DFT results

hydroxylated w-ZnO(0001) with a bridging OH coverage of 5.6 nm⁻², surface Zn atom (bonded to 3 O, and to O of the adsorbate; 1.4 Å below the adsorbate-free surface's top heavy atom) beside intact adsorbed iPrOH, surface coverage 0.92 nm⁻² by r²SCAN+rVV10 (remark: the slab has an unscreened polarization field; at best metastable, as a reacted form is lower; a bond of the surface opens) -> shortest Zn–O bond 1.93 Å, length of the longest zinc–oxygen bond 1.98 Å, Zn–O bond length to the adsorbate 2.02 Å